An N atom (in C6H18N3Ti; bonded to 2 C and Ti, and to Pt of the surface; one of 2 alike) of the adsorbed product of the step Ti(NMe2)4 → Ti(NMe2)3* + NMe2* on adsorbate-free Pt(111) (surface coverage 0.94 nm⁻²) was studied in r2SCAN on r2SCAN+rVV10 geometries (remark: the program warned about the relaxation's electronic state; the product may have lower forms), where its initial-state Bader charge of N (no core hole) equals -1.14 e, its q_Bader(N) with the core hole (hole charge included) equals -1.16 e and its change in adsorbate Bader electron population from the ground state to the core-hole state (overestimates electron transfer) equals 0.74. Within r2SCAN (VASP), substitutional N on the Si site at the I3 (T2) (0001) stacking fault in Si (P63/mmc, #194) (charge state +1) is found to have a Q_Bader(N), site nearest the fault plane of -2.1 e, a distance from N on the site closest to the fault plane to its nearest Si neighbor of 2.015 Å, a distance of the N atom from its nominal position when occupying the site nearest the fault plane of 0.02 Å, a shortest N–Si bond length far from the fault of 2.012 Å and a distance of the N atom from its ideal site in the bulk-like region far from the fault of 0.02 Å. Within r2SCAN on r2SCAN+rVV10 geometries, an N atom (in C8H24N4Ta; bonded to 2 C and Ta, and to Ir of the surface; one of 2 alike) of the adsorbed product of the step Ta(NMe2)5 → Ta(NMe2)4* + NMe2* on adsorbate-free Ir(111) (surface coverage 0.98 nm⁻²) (remark: the product may have lower forms) is found to have an initial-state Bader charge of N (no core hole) of -1.13 e, a q_Bader(N) with the core hole (hole charge included) of -1.15 e, a change in adsorbate Bader electron population from the ground state to the core-hole state (overestimates electron transfer) of 0.74 and a spread of the N 1s initial-state shifts across like atoms (highest minus lowest) of 0.22 eV. An N atom (in C9H24N3Zr; bonded to 2 C and Zr; accepting an H bond from O; one of 3 alike) of the adsorbed product of the step O-H* + Zr(NEtMe)4 → O-Zr(NEtMe)3* + HNEtMe on hydroxylated hexagonal La2O3(0001), with 10.0 OH per nm² (coverage 0.83 per nm²) was studied in r2SCAN on r2SCAN+rVV10 geometries (remark: one of several forms of this termination; the surface is metastable, as it has a lower form; the product may have lower forms), where its initial-state Bader charge of N (no core hole) equals -1.30 e and its spread of the N 1s initial-state shifts across like atoms (highest minus lowest) equals 0.16 eV. An N atom (in H3N2; bonded to 2 H and N, and to Cu of the surface) of the adsorbed product of the step N2H4 → NHNH2* + H* (N2H4 dissociates at a bond to H) on adsorbate-free Cu(111) (surface coverage 1.14 nm⁻²) was studied in r2SCAN on r2SCAN+rVV10 geometries (remark: the product may have lower forms), where its initial-state Bader charge of N (no core hole) equals -0.82 e, its q_Bader(N) with the core hole (hole charge included) equals -0.99 e and its change in adsorbate Bader electron population from the ground state to the core-hole state (overestimates electron transfer) equals 0.54. A surface N atom (bonded to H and Si, and to Si of the adsorbate; accepting an H bond from N, donating an H bond to N; level with the adsorbate-free surface's top heavy atom) beside the adsorbed product of the step N-SiH(NMe2)2* + H → N-SiH(NMe2)(NMeCH2)* + H2 (earlier: SiH(NMe2)3 binds at N-H and loses NMe2 as HNMe2) on β-Si3N4(0001) termination carrying 6.0 NH2 + 6.0 NH per nm² (surface coverage 0.67 nm⁻²) was studied in r2SCAN on r2SCAN+rVV10 geometries (remark: the product may have lower forms), where its initial-state Bader charge of N (no core hole) equals -2.02 e and its q_Bader(N) with the core hole (hole charge included) equals -1.60 e. An added N atom (bonded to 2 Ta at 1.87 to 2.00 Å and 1 Hf at 2.12 Å; 1.6 Å into the amorphous HfO2 from the electrode's outer plane) at interstitial N (1.6 Å into the amorphous HfO2 from the electrode's outer plane) in a stack of TaN(001)/a-HfO2/TaN(001) stack with 4.8 extra O atoms per nm² was studied in DFT-r2SCAN (remark: one small model of the interface; the stack has a lower, rebuilt form; includes a wider rearrangement of the stack), where its ground-state atoms-in-molecules (AIM) charge on N equals -1.47 e and its on-site electron population difference, core-hole state minus ground state, in bands within ~1 eV of EF equals 0.00.